formula  space group  case  theory  result
Mg3Ag3Zn2  Immm  (100) surface, 6.7 Å film  PBEsol  electronic density of states near the Fermi level (within about 0.2 eV) 0.334 states/eV per atom
hexagonal dihafnium silicide (Hf₂Si)  P-62m  (10-10) slab, 18.8 Å thick  HSE06  WF 3.9 eV
tetragonal silver zinc tin sulfide (Ag₂ZnSnS₄)  I-42m  Ru at the Ag position (RuAg), on 1 of 10 sublattice sites  HSE06  M_tot per cell 3 μ_B; maximum local spin moment 2.414 μ_B
rhombohedral Ni2 Pd2 Zn3  R-3m  (110) slab, 10.5 Å thick  PBEsol  WF 4.3 eV